First-principles data

## In2Al2AsSb3 (P3m1)
MACE-MPA-0 (machine-learned potential) results
lowest zone-centre optic mode frequency (negative when imaginary): 33.02 cm-1

## ferroelectric LiTaO3 (R3c), S substituting for O, 1 in 24
PBEsol results
remark: doubtful: the cell isn't fully relaxed
substitution energy E_sub: 4.3 eV

## NaBiZr2O6 (R3), N substituting for O (4-fold site), 1 in 18
PBEsol results
substitution energy E_sub: 5.2 eV

## Ca2Ag5Zn5 (Pmmm)
HISS results
density of states N(E) averaged over approximately EF ± 0.4 eV: 0.361 states/eV per atom

## LaAgF4 (101) surface (P4/mmm), t_film = 13.2 Å
PET-MAD-S 1.6 (machine-learned potential) results
γ_surf: 0.5 J/m2

## Ag2Cu4Al (R3m), nickel-for-copper substitution (site 3 of 4), Ni doping level: 6.25%
PBEsol results
density of states N(E) averaged over approximately EF ± 0.4 eV: 0.316 states/eV per atom

## LaRh2GaGe (I4mm), copper-for-gallium substitution, substituted fraction x = 1/5
BLYP results
density of states N(E) averaged over approximately EF ± 0.4 eV: 0.544 states/eV per atom

## Ir2NiO6 (001) surface (P42/mnm), t_film = 18.5 Å
PBEsol+DMFT results
max. long-lived d moment (PM state): 1.812 μ_B
maximum equal-time d-shell moment: 1.880 μ_B